TASK run on interstitial H near the interface of Al2O3 on cation-terminated In0.5Ga0.5As(001), 0.1 Å into the amorphous Al2O3 from interface 1, the upper cation-terminated (001) face of In0.5Ga0.5As against Al2O3, bonded to 1 O at charge +1, bonded to 1 O at charge -1 (remark: one site in one model; one charge is only metastable; the H stays a proton, with its electrons on the stack's own atoms; its depth differs with its charge; the same calculation in HSE06 missed its lab check) finished: Fermi level position above the In₀.₅Ga₀.₅As VBM where the stable charge state changes between +1 and 0 = 1.12 eV, Fermi level position above the In₀.₅Ga₀.₅As VBM where the stable charge state changes between +1 and -1 = 0.98 eV
rev-vdW-DF2 run on MoF₆* + Zn* → MoF₅* + ZnF* on Mo(110) (14.3 Zn/nm² precoverage), slab area 1.12 × 10⁻¹⁴ cm² per cell (remark: this method missed its lab check on clean surfaces' barriers; the barrier may be too low, as DFT didn't follow the whole path; DFT didn't follow the whole path) finished: activation energy relative to the separately adsorbed reactants = 0.37 eV
HSE06 ΔSCF run on Al2O3 on 4H-SiC(0001), O atom (bonded to 3 Al at 1.77 to 1.86 Å; 3.1 Å from the defect's centre; 3.0 Å into the amorphous Al2O3 from the interface at the Si face (0001) of 4H-SiC) at an O vacancy (charge +2; 2.9 Å into the amorphous Al2O3 from the interface at the Si face (0001) of 4H-SiC) in a stack (remark: atoms' shifts narrowly missed their lab check; one small model of the interface; includes a wider rearrangement of the stack; atoms move off their sites) finished: O 1s core-level shift relative to the same atom in the defect-free structure = 2.05 eV
r2SCAN run on a-In–Ga–Zn–O with cation ratio In:Ga:Zn = 1:3:6, Ga atom (bonded to 4 O; 3.42 Å from the defect) at an O vacancy holding one H (charge +1; as H on metal; the missing O was bonded to 1 Ga and 3 Zn; nearest metals Ga at 1.8 Å, Zn at 2.0 Å, Zn at 2.3 Å, Zn at 2.8 Å and Ga at 3.4 Å) (remark: such values missed their lab check; a learned potential made the glass; the sign means little, as η is near 1) finished: ⁷¹Ga C_Q = -7.6 MHz, EFG tensor asymmetry = 0.99
r²SCAN+rVV10 run on GeO₂ glass, reaction Ge-O + HBr → Ge-Br + H-O of one molecule with one Ge-O bond, single typical site, bond length 1.74 Å, target Ge coordination: 4 O, leaving O coordination: 2 Ge, bond angle at O: 127°, molecule alongside but not yet reacted (remark: a learned potential made the glass) finished: Bader charge on the attacked Ge atom = 2.51 e, Bader charge on the leaving O atom = -1.25 e, net atomic charge of the molecule's Br from Bader analysis = -0.13 e, Bader charge on the transferred H atom = 0.15 e
harmonic transition-state theory on RPBE//rev-vdW-DF2 run on SiH₂Cl₂* → SiH₂Cl* + Cl* on Si-terminated Mo₃Si(110) with 8.9 Si/nm² preadsorbed, slab area 1.35 × 10⁻¹⁴ cm² per cell (remark: the reactant is unbound in this method, so this means little) finished: log10 k_fwd (s⁻¹) at 200 °C = 4.1, log10 k_fwd (s⁻¹) at 300 °C = 5.4, log10 k_fwd (s⁻¹) at 400 °C = 6.4
r²SCAN on r²SCAN+rVV10 geometries run on hydroxylated (001) face of monoclinic-phase HfO₂ bearing 7.6 bridging OH groups per square nanometer, C atom (bonded to H and 2 O) of intact adsorbed HCOOH, θ = 0.95 nm⁻² (remark: at best metastable, as a reacted form is lower; less sure, as electrons probably drifted into a level that the hole pulls down) finished: C Bader charge (core-hole state, incl. hole charge) = 0.55 e, gain in QTAIM electron population of the adsorbate due to the core hole (exaggerates the charge transfer) = 0.37
HSE06 run on H-decorated V_N near the interface between SiO₂ and the polar GaN surfaces, d = 5.9 Å into GaN, interface 2: N-polar GaN(0001̄)/SiO₂ (remark: one site in one model; not checked against measurements) finished: binding energy (positive if bound) relative to interstitial H 4.8 Å into the GaN, Fermi level at the CBM of GaN = 1.65 eV
r2SCAN run on diamond (Fd-3m) with B on 0.781% of the C sites (1.4×10²¹ cm⁻³), periodic array of neutral dopants, at the undoped r2SCAN lattice, no spin-orbit coupling (remark: the same calculation in HSE06 missed its lab check) finished: calculated change in E_g on adding as many holes to the undoped host in jellium = 0.013 eV, conductivity effective mass of the undoped host with an equal hole concentration in jellium = 0.496 m0, unscreened Drude plasma frequency of the pure host with equivalent jellium-compensated hole doping = 1.96 eV
r²SCAN+rVV10//rev-vdW-DF2 run on reaction Cu(CF3C(O)CC(CF3)O)(hfac)* → Cu(hfac)* + CF3C(O)CC(CF3)O* on Al/Cu-terminated θ-CuAl2(101), hfac: hexafluoroacetylacetonate (remark: this method puts whole depositions too far uphill; the surface itself rearranges) finished: ΔE_rxn (species adsorbed separately) = -2.10 eV
r2SCAN run on GaAs, complex formed by a Li interstitial and a Si-for-As substitution (Liᵢ–Si_As), charge 0, C3v symmetry, local vibrational mode: the 4th highest of 4, shared by the defect's Si and Li finished: harmonic isotope shift for ⁷Li → ⁶Li substitution at the defect Li site = 13.5 cm⁻¹, harmonic vibrational frequency shift on substituting ³⁰Si for the defect's ²⁸Si = -3.1 cm⁻¹
rev-vdW-DF2 run on Ru(Me-amd)(CO) adsorbed on Al/Ru-terminated RuAl(110), Me-amd: N,N'-dimethylacetamidinate finished: length of the longest C-N bond within the adsorbed species = 1.48 Å, length of the longest Ru-C bond within the adsorbed species = 2.38 Å, C–C bond length in the adsorbate = 1.52 Å, ruthenium–nitrogen bond length in the adsorbate = 2.09 Å, carbon–oxygen bond length in the adsorbate = 1.25 Å
rev-vdW-DF2 run on reaction of Pt(CH₂CHCH₂)* with H* forming Pt* and CH₃CHCH₂* on Pt(111) (remark: this method missed its lab check; the saddle is only one stage's, and another may be higher; DFT didn't follow the whole path) finished: activation energy relative to the separately adsorbed reactants = 0.93 eV
r²SCAN + T-matrix and Boltzmann transport run on ZnInGaO₄ in R3m, Be-for-Ga substitution (BeGa), modeled as ordered, 1 x 10^20 defects per cm^3 of charge +1, ignoring phonon scattering by free carriers, mean over all directions (remark: this method missed its lab check on dopants that give free carriers; the defect's scattering is probably a little low; the real, disordered material conducts heat much less well) finished: phonon thermal conductivity at room temperature with defect-induced force-constant changes but no mass difference = 17.8 W m⁻¹ K⁻¹
r²SCAN + T-matrix run on 4H-SiC, Mg-for-C substitution (MgC), 4H, Mg_C(k), q = 0, relaxed to an off-site Mg_i–V_C-like geometry (remark: not checked against measurements) finished: f_res,min from the phonon scattering phase shifts, sharp or broad resonance = 6.0 THz
DD-r²SCAN run on monoclinic Ga₂O₃, Co-for-Ga substitution (CoGa), Ga site with 6 O ligands, mean bond length 2.00 Å, net spin moment 2 μB when the charge is 0 and 3 μB when it is -1, metastable geometry at charge 0 (remark: a lower electronic state was found; such values missed their lab check) finished: vertical luminescence energy for conduction-band electron capture, initial defect charge 0 = 1.77 eV, vertical photoionization energy for electron emission from charge state -1 = 4.17 eV
r2SCAN run on Si on Hf's site near the interface of monoclinic HfO2(001) on amorphous SiO2, 0.4 Å into the monoclinic HfO2 from interface 2, at a site bonded to 7 O, Fermi level at the VBM of monoclinic HfO2, against Si and hcp Hf (remark: one site in one model; includes a wider rearrangement of the stack; not checked against measurements) finished: defect formation energy in charge state +1 = 2.57 eV, defect formation energy in charge state -1 = 7.60 eV
r2SCAN run on AlN in F-43m, cleavage on the (100) plane, cut between atomic planes 1.09 Å apart, with N outermost on one side and Al on the other (remark: may depend on the slab's thickness) finished: energy per unit area to pull the two halves far apart without relaxation = 11.722 J/m^2
RPBE//rev-vdW-DF2 run on BF3 adsorbed on Rh(100) (remark: the same calculation in rev-vdW-DF2 missed its lab check) finished: surface binding energy of the adsorbate, E_b (negative if bound) = 0.10 eV, formation energy taking HF(g), BH₃(g) and H₂(g) as reference states = -3.70 eV
transition-state theory on rev-vdW-DF2 run on isolated Bi atom on pristine W₂N(001) (tetragonal, prototype β-Mo₂N) (remark: the same calculation in r2SCAN+rVV10 missed its lab check on barriers; the surface is metastable, as it has a lower form) finished: hop frequency per pathway in the easiest direction at 25 °C = 1.1e-13 s⁻¹, hop frequency per pathway in the easiest direction at 100 °C = 1.4e-08 s⁻¹, hop frequency per pathway in the easiest direction at 250 °C = 0.0090 s⁻¹, hop frequency per pathway in the easiest direction at 400 °C = 15 s⁻¹
HSE06 run on HfZrO4 in Pc, C on O's site next to Si on Hf's site, polar orthorhombic phase, Hf and Zr in alternate (001) planes, charge +1, spin 1/2, on the O site with 2 Hf and 1 Zr at a mean 2.11 Å, about C1 symmetry, nucleus: Si with 3 O at 1.65 to 1.70 Å and 1 C at 1.85 Å, part of the defect, 1.85 Å from the atom with the most spin (remark: the isotropic part lacks core polarization) finished: smallest-magnitude principal value of the ²⁹Si hyperfine tensor = 39.4 MHz, ²⁹Si hyperfine parameter A_2 (principal values ordered by magnitude) = 47.4 MHz, largest-magnitude principal value of the ²⁹Si hyperfine tensor = 49.2 MHz
r²SCAN+rVV10 run on initially bare ZrN(100) after substitution of 7.2 N per nm², each by 3 F, periodic surface cell, 0.84 nm² in area (remark: a rebuilt layer, which a real surface needn't reach; from a provisional projection) finished: avg. ICOHP (Zr–N back bonds, intact), before modification, surface Zr binding 1 added F = -3.19 eV, mean ICOHP per intact Zr–N back bond in the modified surface, surface Zr carrying 1 added F = -3.57 eV
rev-vdW-DF2 run on an adlayer of atomic Ni on Ni/Si-terminated NiSi(010) (axes b < a < c), 1.16 nm² cell (remark: not checked against measurements) finished: ΔE_f per adsorbate at 0.9 nm^-2 vs. Ni(s), mean = -0.43 eV
RPBE//rev-vdW-DF2 run on elementary step CH₃N(CH)CH₂* + * → CH₃NCH₂* + CH* on Al-terminated NiAl(100) (remark: not checked against measurements) finished: ΔE_rxn (species adsorbed separately) = -0.68 eV
optB86b-vdW on r²SCAN geometries run on Ta4N5 in I4/m, La on Ta's site, rich limits set by the pure elements or spontaneous vacancies, ignoring other compounds (remark: not checked against measurements) finished: solution energy of La under Ta-rich conditions, relative to bulk La = 2.52 eV, solution energy of La under N-rich conditions, relative to bulk La = -0.03 eV
r2SCAN run on amorphous In-Ga-Zn oxide (In:Ga:Zn = 10:1:1), O atom (of a hydroxyl; neighbours In at 2.12 Å (which has 5 O), Zn at 2.17 Å (4 O), In at 2.35 Å (6 O); H at 0.987 Å; 0.99 Å from the defect) at interstitial H (charge -1; as a hydroxyl; nearest metals In at 2.3 Å, Zn at 2.4 Å, In at 2.5 Å, In at 2.7 Å and In at 2.9 Å) (remark: such values missed their lab check; a learned potential made the glass; it may ionize in a larger cell; metals trap two of the electrons, and in HSE06 such forms are almost never as stable as charge +1; includes a lasting rearrangement of the glass) finished: ¹⁷O quadrupole coupling constant (C_Q) = -3.98 MHz, EFG tensor asymmetry = 0.25
r²SCAN with a full core hole run on a-InGaO (In:Ga = 1:5), O atom (neighbours Ga at 1.88 Å (which has 4 O), Ga at 1.98 Å (6 O), Ga at 2.00 Å (5 O), Ga at 2.30 Å (5 O)), pristine structure from quench run 1, 1 eV line broadening, absolute energy scale set by the measured peak of ZnO (remark: not checked against measurements; a learned potential made the glass) finished: O K-edge XAS peak cross-section (1st of 3 peaks) = 1.57 Mb, O K-edge XAS peak cross-section (peak 2 of 3) = 0.94 Mb, maximum cross-section of the 3rd of 3 peaks in the O K-edge absorption spectrum = 0.66 Mb
transition-state theory on RPBE with r²SCAN+rVV10's prefactor run on adsorbed Ta monomer on Ru(0001) stretched biaxially by 1.5% (remark: not checked against measurements) finished: hop frequency per pathway in the easiest direction at 25 °C = 8000 s⁻¹, hop frequency per pathway in the easiest direction at 100 °C = 390000 s⁻¹, hop frequency per pathway in the easiest direction at 250 °C = 3.3e+07 s⁻¹, hop frequency per pathway in the easiest direction at 400 °C = 3.9e+08 s⁻¹
transition-state theory on PBE0-D3(BJ) on r²SCAN+rVV10 geometries run on TiSi₂O₆ glass, one H2O molecule (remark: not checked against measurements; a learned potential made the glass; may hold only below about 10^-4 Pa; uncertain by an order of magnitude or more; a real film may be far more permeable; in some cells one of the path's saddles is unconfirmed, so the barrier may be too low, or a lower path may be missing) finished: 5-cell median of log₁₀ permeability at 25 °C in the dilute limit, with permeability in mol·m/(m²·s·Pa) = -20.4
r²SCAN on r²SCAN+rVV10 geometries run on hydroxylated (1̄11) face of monoclinic-phase ZrO₂ bearing 4.5 bridging OH groups per square nanometer, surface O atom (bonded to H and Zr, and to Si of the adsorbate; 0.9 Å above the adsorbate-free surface's top heavy atom) beside intact adsorbed SiH3(NiPr2), θ = 0.75 nm⁻² (remark: a bond of the surface opens) finished: ground-state Bader charge of O = -1.39 e, O Bader charge (core-hole state, incl. hole charge) = -1.03 e
r²SCAN+rVV10 run on 5-fold site on the CrF₃(011̄2) surface, reaction Cr(NMe2)2* + F* → Cr vacancy + CrF(NMe2)2(g) at a top Cr atom (originally bonded to 5 F), periodic surface cell, 1.27 nm² in area (remark: not checked against measurements; a state may be metastable; another spin state is close in energy; includes a rearrangement of the surface) finished: energy to desorb the etch product = 5.84 eV
RPBE on r²SCAN geometries run on Nb in Im3̄m, vacancy-mediated Na diffusion, replacing niobium, with a niobium-site vacancy as its partner (remark: the same calculation in r2SCAN missed its lab check on differences between solutes) finished: activation energy of diffusion with equilibrium vacancies = 2.77 eV, Q at fixed vacancy concentration = 0.15 eV